{"compound": "reaction MoHCp(CO)3(g) + 5 O2(g) → Mo(s) + 5 CO2(g) + 3 CO(g) + 3 H2(g)", "method": "ωB97M-V with measured sublimation enthalpies", "remark": "this method missed its lab check", "enthalpy of reaction at 298 K [eV]": -20.19}